Crystal, Space group, Case, Method, Result
Cd₂Mg₄S₅Se, R3m, -, r2SCAN+D3(BJ), E_form -1.4 eV per atom
Pd5SiP, P4/mmm, on the lattice of Ni5SiP, r2SCAN, mean nearest-neighbor separation 2.279 Å; first-shell ⟨d⟩ at the Pd site 2.459 Å
Cd₂PbO₄, C2/m, -, r2SCAN, mean nearest-neighbor separation 2.135 Å; cell parameter along the b axis 3.414 Å; c-axis lattice parameter 5.709 Å; angle between the a and c axes of the conventional cell 115.5 degrees; mean bond length between the Pb site and its 6 nearest neighbours 2.208 Å
PtCuZn, I4mm, -, HSE06, calculated bandgap energy 0.0 eV